Calculated properties

With PBEsol+DMFT, we obtain for cubic NRuV3 in Pm-3m, #221 a largest lasting magnetic moment of any d shell in the paramagnetic regime of 0.219 μB, a largest instantaneous d-shell moment m_inst of 1.837 μB and a quasiparticle mass renormalisation of 1.329. Calculations on merenskyite (palladium ditelluride) with PBEsol+DMFT yield a largest lasting magnetic moment of any d shell in the paramagnetic regime of 0.026 μB, a largest instantaneous d-shell moment m_inst of 0.807 μB and a quasiparticle mass renormalisation of 1.018. With PBEsol+DMFT, we obtain for α-molybdenum ditelluride a largest lasting magnetic moment of any d shell in the paramagnetic regime of 0.018 μB and a largest instantaneous d-shell moment m_inst of 1.786 μB. With PBEsol+DMFT, we obtain for trigonal MoS2Se2V in P3m1, #156 a largest lasting magnetic moment of any d shell in the paramagnetic regime of 0.526 μB, a largest instantaneous d-shell moment m_inst of 1.846 μB and a quasiparticle mass renormalisation of 1.491. Calculations on CoSn2 in I4/mcm (-3% uniaxial strain along [110]) with PBEsol+DMFT yield a largest lasting magnetic moment of any d shell in the paramagnetic regime of 0.165 μB, a largest instantaneous d-shell moment m_inst of 1.380 μB and a quasiparticle mass renormalisation of 1.337. Calculations on trigonal CuNiSb2 in P-3m1, #164 (biaxial ε_∥ = -1%, (11-20) plane) with PBEsol+DMFT yield a largest lasting magnetic moment of any d shell in the paramagnetic regime of 0.047 μB, a largest instantaneous d-shell moment m_inst of 0.957 μB and a quasiparticle mass renormalisation of 1.093. Calculations on orthorhombic AlPdPt2Ti3Zn2 in Amm2, #38 with PBEsol+DMFT yield a largest lasting magnetic moment of any d shell in the paramagnetic regime of 0.270 μB, a largest instantaneous d-shell moment m_inst of 1.672 μB and a quasiparticle mass renormalisation of 1.264. With PBEsol+DMFT, we obtain for Fe2CoIr6 in P-31m a largest lasting magnetic moment of any d shell in the paramagnetic regime of 1.687 μB, a largest instantaneous d-shell moment m_inst of 2.345 μB and a quasiparticle mass renormalisation of 2.289.